{"compound": "α-cristobalite SiO2(101) with 4.9 single silanols per nm²", "system": "etch step (*CH2)(*O)2SiF + HF(g) + HF(g) → (*CH2)(*O)SiF2 + *OH + HF(g) (HF breaking the Si-O back bond, with a second HF as the proton's relay; CH2 in place of one of the site's O neighbours), 1.63 nm² cell", "method": "transition-state theory on r²SCAN+rVV10", "remark": "this method missed its lab check on barriers; a higher saddle may lie on the way", "base-10 logarithm of the first-order rate constant in s⁻¹ for reaction of the adsorbed reactant at 25 °C": -15.5, "base-10 logarithm of the first-order rate constant in s⁻¹ for reaction of the adsorbed reactant at 250 °C": -3.8, "base-10 logarithm of the first-order rate constant in s⁻¹ for reaction of the adsorbed reactant at 600 °C": 2.4}
{"compound": "otherwise Cl-terminated Si(001)-(2×1)", "system": "reaction SiH4(g) → SiH3* + H* (dissociative adsorption) at the two atoms of one dimer (bare Si and bare Si), lateral cell area of 2.36 nm²", "method": "transition-state theory on r²SCAN+rVV10", "remark": "this method missed its lab check on barriers", "log₁₀ of the first-order rate constant for reaction from the adsorbed state, in s⁻¹, at 800 °C": 11.3, "log₁₀ of the first-order rate constant for reaction from the adsorbed state, in s⁻¹, at 1000 °C": 11.4}
{"compound": "H-covered 4H-SiC(0001)", "system": "reaction H* + H* → H2(g) (recombinative desorption) at two neighbouring top atoms (Si-H and Si-H), 0.98 nm² cell", "method": "transition-state theory on r²SCAN+rVV10", "remark": "this method missed its lab check on barriers; a spin crossing wasn't calculated", "log k (base 10, s⁻¹), 1100 °C": 3.9, "log k (base 10, s⁻¹), 1350 °C": 5.7, "log k (base 10, s⁻¹), 1600 °C": 7.0}
{"compound": "otherwise clean Si(001)-(2×1) with rebonded SB step edges", "system": "reaction H* + H* → H2(g) (recombinative desorption) at two neighbouring rebonded atoms at a step's foot (Si-H and Ge-H), lateral cell area of 4.73 nm²", "method": "transition-state theory on r²SCAN+rVV10", "remark": "this method missed its lab check on barriers; a structure isn't fully relaxed; the steps were kept buckled, though a level form with spins is lower in some methods", "log k (base 10, s⁻¹), 400 °C": -0.1, "log k (base 10, s⁻¹), 600 °C": 3.0, "log k (base 10, s⁻¹), 800 °C": 5.0, "log k (base 10, s⁻¹), 1000 °C": 6.4}
{"compound": "NH2/NH-terminated β-Si3N4(0001) (6.0 NH2 nm⁻², 6.0 NH nm⁻²)", "system": "reaction N-H* + GaEt3 → N-GaEt2* + C2H6 (first ligand exchange), lateral cell area of 1.50 nm²", "method": "transition-state theory on HSE06-D3(BJ)//r²SCAN+rVV10", "remark": "r2SCAN+rVV10 missed its lab check on barriers", "log₁₀ of the first-order rate constant for reaction from the adsorbed state, in s⁻¹, at 100 °C": -4.5, "log₁₀ of the first-order rate constant for reaction from the adsorbed state, in s⁻¹, at 200 °C": -0.9, "log₁₀ of the first-order rate constant for reaction from the adsorbed state, in s⁻¹, at 300 °C": 1.5, "log₁₀ of the first-order rate constant for reaction from the adsorbed state, in s⁻¹, at 400 °C": 3.2}
{"compound": "clean Si0.75Ge0.25(001)-(2×1) strained to Si (−1.0%)", "system": "reaction SiH3CH3(g) → SiH2CH3* + H* (dissociative adsorption) at the two atoms of one dimer (bare Ge and bare Ge), lateral cell area of 2.36 nm²", "method": "transition-state theory on r²SCAN+rVV10", "remark": "this method missed its lab check on barriers; one random arrangement of the alloy", "log₁₀ of the first-order rate constant for reaction from the adsorbed state, in s⁻¹, at 800 °C": 9.7, "log₁₀ of the first-order rate constant for reaction from the adsorbed state, in s⁻¹, at 1000 °C": 10.1}
{"compound": "(111) facet of CaF2", "system": "ligand transfer F* + Si(CH3)4 → CH3* + SiF(CH3)3, which hands CH3 to a top Ca atom (originally bonded to 7 F), A = 1.52 nm² per surface cell", "method": "transition-state theory on ωB97M-V//r²SCAN+rVV10", "remark": "r2SCAN+rVV10 missed its lab check on barriers; a lower path may exist", "log10 of the first-order rate constant in s⁻¹ for reaction of the adsorbed reactant at 150 °C": -17.2, "log10 of the first-order rate constant in s⁻¹ for reaction of the adsorbed reactant at 250 °C": -11.4, "log10 of the first-order rate constant in s⁻¹ for reaction of the adsorbed reactant at 350 °C": -7.5}
{"compound": "otherwise clean germanium (001)-(2×1) surface", "system": "reaction SiH2* → SiH* + H* (decomposition of an adsorbed fragment; the group's H moves to a surface Ge atom that is two bonds from its site) bridging the two atoms of one dimer (Ge and Ge), lateral cell area of 2.56 nm²", "method": "transition-state theory on HSE06-D3(BJ)//r²SCAN+rVV10", "remark": "r2SCAN+rVV10 missed its lab check on barriers", "log k (base 10, s⁻¹), 300 °C": 0.6, "log k (base 10, s⁻¹), 400 °C": 2.4, "log k (base 10, s⁻¹), 500 °C": 3.8}